Computed values

γ-MgAgSb (100) surface by RPBE → ΔE_H (RPBE) 0.17 eV, DFT-RPBE OOH adsorption energy 2.903 eV, RPBE-calculated ΔE_ads(H) − ΔE_ads(OOH) -2.73 eV
Sc2Hf3N4 (010) surface in C2/m, slab: large by RPBE → ΔE_H (RPBE) -0.44 eV
Hf2Al3C4 in P63/mmc, (0001) surface by RPBE → ΔE_H (RPBE) -0.73 eV, DFT-RPBE NH2 adsorption energy -1.14 eV, RPBE-calculated ΔE_ads(H) − ΔE_ads(NH2) 0.41 eV
Nd2Pd5Ge2 in P4/mmm, (001) surface by RPBE → ΔE_H (RPBE) -0.332 eV, DFT-RPBE CO adsorption energy -0.82 eV, RPBE-calculated ΔE_ads(H) − ΔE_ads(CO) 0.48 eV
Y2Ge5 (112) surface in Pmmn by RPBE → ΔE_H (RPBE) -0.01 eV
TaMnPt2 (102) surface in P4/mmm by RPBE → ΔE_H (RPBE) -0.58 eV
CuGeAsS (010) surface in Pmn2_1 by RPBE → ΔE_H (RPBE) 0.48 eV
KMn2N2 (001) surface in I4/mmm by RPBE → ΔE_H (RPBE) 0.11 eV
fcc Rh (111) surface by RPBE → ΔE_H (RPBE) -0.40 eV, DFT-RPBE CO adsorption energy -1.631 eV, RPBE-calculated ΔE_ads(H) − ΔE_ads(CO) 1.23 eV
PdCuH in P4/nmm, (101) surface by RPBE → ΔE_H (RPBE) -0.09 eV
Re4As6Se3 (01-12) surface in R3m by RPBE → ΔE_H (RPBE) -0.22 eV
Hf3ZrO in Cm by RPBE → ΔE_H (RPBE) -1.13 eV
CoSn3 (100) surface in Cmce by RPBE → ΔE_H (RPBE) 0.37 eV, ΔE_S (RPBE) -0.16 eV, DFT-RPBE ΔΔE_ads(H − S) 0.53 eV
Eu3H in P63/mcm, (11-21) surface by RPBE → ΔE_H (RPBE) -0.68 eV
BiThTe (001) surface in P4/nmm by RPBE → ΔE_H (RPBE) 0.20 eV, DFT-RPBE OH adsorption energy -1.41 eV, RPBE-calculated ΔE_ads(H) − ΔE_ads(OH) 1.61 eV
α-Zn2V2O7 (11-1) surface by RPBE (remark: relaxed again to a volume 10% larger than its try's) → ΔE_H (RPBE) 0.16 eV
Y2GaSn in P21/m, (10-1) surface by RPBE → ΔE_H (RPBE) -0.19 eV, DFT-RPBE OH adsorption energy -1.44 eV, RPBE-calculated ΔE_ads(H) − ΔE_ads(OH) 1.25 eV
Pr3Cu2Al3 (010) surface in Cmcm by RPBE → ΔE_H (RPBE) -0.36 eV
SrMgSn (101) surface in Pnma by RPBE → ΔE_H (RPBE) -0.66 eV, ΔE_S (RPBE) -2.52 eV, DFT-RPBE ΔΔE_ads(H − S) 1.86 eV
Ba4ZnSi3 in Pmm2, (001) surface by RPBE → ΔE_H (RPBE) -0.39 eV
HfNi4As2 (211) surface in P4_2/mnm by RPBE → ΔE_H (RPBE) -0.59 eV, DFT-RPBE CH3 adsorption energy 0.55 eV, RPBE-calculated ΔE_ads(H) − ΔE_ads(CH3) -1.14 eV
RhPd2 (001) surface in I4/mmm by RPBE → ΔE_H (RPBE) -0.20 eV
TaGeAs (001) surface in P4/nmm by RPBE → ΔE_H (RPBE) 0.23 eV
LuIn2 (131) surface in Cmmm by RPBE → ΔE_H (RPBE) -0.45 eV, DFT-RPBE OH adsorption energy -1.65 eV, RPBE-calculated ΔE_ads(H) − ΔE_ads(OH) 1.21 eV
Zr6O2N (0001) surface in P-31m, slab: large by RPBE → ΔE_H (RPBE) -0.804 eV
Ac2Pt4Ge (10-1) surface in P2_1/m by RPBE → ΔE_H (RPBE) -0.11 eV, ΔE_S (RPBE) -1.227 eV, DFT-RPBE ΔΔE_ads(H − S) 1.12 eV
TiGaAl2 (111) surface in P4/mmm, slab: large by RPBE → ΔE_H (RPBE) -0.10 eV, DFT-RPBE OH adsorption energy -0.654 eV, RPBE-calculated ΔE_ads(H) − ΔE_ads(OH) 0.56 eV
In3Se2 (0001) surface in R-3m by RPBE (remark: relaxed again to a volume 12% larger than its try's) → ΔE_H (RPBE) 0.41 eV, DFT-RPBE OH adsorption energy 0.38 eV, RPBE-calculated ΔE_ads(H) − ΔE_ads(OH) 0.03 eV
Li5Cu2Ge2 (0001) surface in P-3m1 by RPBE → ΔE_H (RPBE) 0.45 eV, DFT-RPBE OH adsorption energy -0.67 eV, RPBE-calculated ΔE_ads(H) − ΔE_ads(OH) 1.12 eV
Ta4GaC2 (130) surface in Cmcm by RPBE → ΔE_H (RPBE) -1.01 eV, ΔE_Cl (RPBE) -1.99 eV, DFT-RPBE ΔΔE_ads(H − Cl) 0.98 eV
Nb5Te in Cmmm, (010) surface by RPBE → ΔE_H (RPBE) -0.76 eV, ΔE_N (RPBE) -2.34 eV, DFT-RPBE ΔΔE_ads(H − N) 1.585 eV
ZrGe2 (021) surface in Cmcm, slab: large by RPBE → ΔE_H (RPBE) 0.01 eV, ΔE_Cl (RPBE) -1.14 eV, DFT-RPBE ΔΔE_ads(H − Cl) 1.15 eV